{"formula": "Ru2CoNiAl4", "sg": "R-3m", "case": "neutral nickel on the cobalt site, 32 atoms/cell", "xc": "PBEsol", "mean outward shift of the defect site's first shell of neighbours [Å]": 0.024, "largest shift of a host atom [Å]": 0.025}